We ran HSE06-D3(BJ)//r2SCAN+rVV10 on the etch step (*O)SiF3 + HCl(g) → *OH + SiClF3(g) (HCl breaking the last Si-O back bond; once the site has reacted with 1 HF) on SiO2 (amorphous, F coverage 4.1 nm⁻²) (at the Si that starts bonded to F at 1.56, F at 1.57, F at 1.57 and O at 1.61 Å, whose 1.61 Å bond breaks, 1.45 nm² cell) (remark: not checked against measurements; one patch of a glass that a learned potential made; one site of one small amorphous model; the surface is metastable, as it has a lower form) and found that its ΔE_ads prior to reaction (< 0 when bound) is -0.18 eV, its energy of reaction for infinitely separated reactants and products is 0.25 eV, its ΔE (separated reactants → adsorbed products) is -0.11 eV and its E_des of the gaseous product is 0.35 eV.
We ran rev-vdW-DF2//r2SCAN+rVV10 on the reaction GeH4(g) → GeH3* + H* (dissociative adsorption) at the two atoms of one dimer (bare Si and bare Si) on clean Si(001)-2×1, strained by +3.0% in its plane (2.51 nm² cell) (remark: not checked against measurements) and found that its adsorption energy of the reactant before it reacts (negative values mean binding) is -0.43 eV and its energy change on going from the separated reactants to the product is -2.19 eV.
We ran RPBE//r2SCAN+rVV10 on the etch step (*Si)GeF3 + HF(g) → *SiH + GeF4(g) (HF breaking the last Ge-Si back bond; once the site has reacted with 2 HF) on Si0.5Ge0.5(100)-(2×1) with its dimer atoms each bearing one H (at a site where one Ge atom starts bonded to F at 1.72, F at 1.74, F at 1.74, Si at 2.39 Å, 1.22 nm² cell) (remark: not checked against measurements; one random arrangement of the alloy) and found that its ΔE_ads before reaction (negative if bound) is -0.09 eV, its reaction energy at infinite separation of both reactants and products is -0.22 eV, its ΔE_rxn (separated reactants → adsorbed products, before desorption) is 0.05 eV and its energy to desorb the gaseous product is -0.26 eV.